First-principles data

| Compound | Space group | System | Theory | Remark | Energy of substitution [eV] |
|---|---|---|---|---|---|
| A15 V3Ge | Pm-3n | Re substituting for Ge, 1 in 8 | HSE06 | - | 0.41 |
| Nb3Ir | Pm-3n | Pd substituting for Nb, 1 in 24 | PBEsol | doubtful | 0.42 |
| InGaAlAs₃ | P3m1 | Sn substitutional on As (next to 1 Al and 3 Ga), 1 out of 12 | SOGGA | - | 1.37 |
| LaCuO3 | Imma | Zn substituting for Cu, 1 in 8 | HSE06 | doubtful: the cells may differ in a second way, such as a distortion that only some of them made, so their differences needn't come from the stated change | -2.68 |
| CuPtBiS₃ | P2₁2₁2₁ | Se substitutional on S (next to 1 Cu and 2 Pt), 1 out of 24 | MACE-MPA-0+D3(BJ) (machine-learned potential) | - | 0.42 |
| InGa₅P₄As₂ | C222 | Sn substitutional on Ga (site 1 of 3), 1 out of 10 | r²SCAN+D3(BJ) | doubtful | 1.77 |
| La₈P₃NS₃ | R3̄m | Te substitutional on P, 1 out of 6 | PBEsol | - | 0.38 |
| zinc-blende CdS | F-43m | Pd substituting for Cd, 1 in 16 | r²SCAN+rVV10 | - | 2.66 |
| titanium aluminide (TiAl) | P3m1 | Nb substitutional on Ti (site 1 of 5), 1 out of 20 | r²SCAN+SOC | doubtful: it includes the strain energy of another functional's geometry | 0.25 |
| PtNi2Cu3Al6 | P4mm | Pd substituting for Ni (site 1 of 2), 1 in 8 | HSE06 | doubtful: it includes the strain energy of another functional's geometry | -0.58 |
| In3Te4 | R-3m | Pb substituting for In (site 1 of 2), 1 in 12 | rVV10 | - | 0.08 |
| Mg₃CdZn₂Te₆ | P1 | Sb substitutional on Te (site 5 of 6), 1 out of 24 | SevenNet-0 (machine-learned potential) | - | 1.08 |
| GdSeO₃Cl | Pnma | F substitutional on O (2-fold site), 1 out of 12 | r2SCAN | - | -0.23 |
| MnSb₂S₄ | P1̄ | N substitutional on S (site 2 of 4), 1 out of 16 | SevenNet-l3i5 (machine-learned potential) | not the ground state; doubtful: it includes the strain energy of another functional's geometry | 1.74 |
| tetragonal SrHfO3 | I4/mcm | Br substituting for O (6-fold site), 1 in 18 | r²SCAN+rVV10 | - | 7.25 |
| Ta₃FeS₆ | P6₃22 | Co substitutional on Fe, 1 out of 4 | PBEsol | - | 0.20 |
| Mg₂CuInSe₄ | Cm | Zn substitutional on In, 1 out of 6 | r2SCAN | - | 0.13 |
| Th₂Pd₂In | P4/mbm | Ga substitutional on In, 1 out of 6 | vdW-DF2 | doubtful: it includes the strain energy of another functional's geometry | 0.08 |
| HfPtGa | P6̄2c | Sc substitutional on Hf, 1 out of 12 | r2SCAN | - | -0.46 |
| Pd₅CuIn₂ | Pbam | Ag substitutional on Cu, 1 out of 4 | HSE06 | - | 0.24 |
| MgHfPd₂ | Fm3̄m | Zr substitutional on Hf, 1 out of 8 | r2SCAN | - | 0.02 |
| calcium titanate-type magnesium aluminate | - | Co substitutional on Al, 1 out of 20 | HSE06 | - | 4.79 |
| CuBS2 | I-42d | Co substituting for Cu, 1 in 8 | r2SCAN | doubtful: the run may have ended in a false, metastable or unconverged electronic or spin state | 0.79 |
| gamma2-Mn₅Al₈ | R3m | Mg substitutional on Al (next to 9 Al and 3 Mn), 1 out of 16 | r2SCAN | doubtful: the reference from which the result counts may be unsound | 0.72 |